DFT results

Sc2Rh5ZnB2 (P4/mbm, no. 127), N_{B} defect, site fraction 1/8 by r2SCAN meta-GGA → unit cell dimension a 9.226 Å, c 3.069 Å, average nearest-neighbor distance at the 6-coordinate dopant site 2.190 Å, ΔV$_{atom}$/V$_{atom}$ -0.066 %
TaTi$_{3}$C$_{4}$ (Cmmm, #65) by r2SCAN meta-GGA → unit cell dimension a 6.173 Å, cell length b 8.721 Å, c 3.090 Å